- Ag3CuSe2 (Ibam): DFT-HSE06 calculated minimum direct band gap 1.48 eV, calculated SOC-corrected band gap 1.00 eV
- ZnPtPuO6 (P-31c): r2SCAN shifted to the HSE06 gap refractive index in the long-wavelength limit 2.62, high-frequency relative permittivity 6.85, optical constant n at 589 nm 3.01, double refraction at long wavelengths 0.424, birefringence (λ = 589 nm) 0.745, photon energy hν at the 1 per micron onset of direct absorption 2.26 eV
- La4BiAs2 (Cmcm): r2SCAN+rVV10 average QTAIM atomic volume of La 27.4 Å^3, average QTAIM atomic volume of Bi 49.1 Å^3, average QTAIM atomic volume of As 35.8 Å^3
- Cr2P3O10 (P21/m): DFT-HSE06 calculated minimum direct band gap 0.32 eV
- PuMg2Sb2 (P-3m1): r2SCAN+rVV10 shortest Mg–Sb bond length 2.83 Å, shortest Pu–Sb bond length 3.25 Å
- C18H18N4O6 (P1): r2SCAN+rVV10 electron occupation of the 2p subshell per nitrogen atom 3.1, N 2p-band center vs. VBM (occupied states) -5.90 eV
- Cu3Ge (copper germanide) (Pm-3m): DFT-r2SCAN V_zz at the Cu nucleus -2.66 ×10²¹ V/m², EFG asymmetry parameter η at the Cu site 0.00, Cu quadrupolar coupling magnitude 14.1 MHz, highest Cu NQR frequency 7.06 MHz, V_zz at the Ge nucleus 0.00 ×10²¹ V/m²
- Ag2ZnSnCl6 (R3): DFT-r2SCAN convex hull distance ΔE_hull 53 meV per atom, cohesive energy E_c 2.79 eV atom⁻¹, ρ 4.20 g/cm^3, DFT+SOC formation energy -0.955 eV atom⁻¹